We ran r²SCAN on Ba$_{3}$OS$_{2}$ (P$\bar{3}$m1, #164) (remark: without LO-TO splitting) and found that its highest zone-center phonon frequency is 299 cm⁻¹.
When CaCdZn$_{2}$Te$_{4}$ (P$\bar{4}$m2, #115) is calculated with GGA-PBEsol (remark: doubtful: the cell is unstable against strain in DFT), the elastic constant C11 is 63.26 GPa, the elastic constant C12 is 19.93 GPa, the elastic constant C13 is 34.59 GPa, the elastic constant C33 is 60.34 GPa and the elastic constant C44 is -10.42 GPa.